Simulation summary

Calculations on the band of the antisymmetric C-H stretch of CH3 bonded to C (6 modes per cell) at the reacting site after the step Si-H* + Hf(NEtMe)4 → Si-Hf(NEtMe)3* + HNEtMe on H-passivated Si(100)-2×1 surface made up of H–Si–Si–H dimers (1.2 nm² per periodic cell) with rev-vdW-DF2 (remark: not checked against measurements; the product may have lower forms) yield an out-of-plane IR intensity per cell of 27 km/mol.

Calculations on the band of the Si-H stretch of SiH bonded to three O (8 modes per cell) on α-cristobalite SiO2(101) with 4.9 Si-H per nm² (1.6 nm² per periodic cell) with r2SCAN+rVV10 (remark: not checked against measurements) yield an out-of-plane IR intensity per cell of 310 km/mol.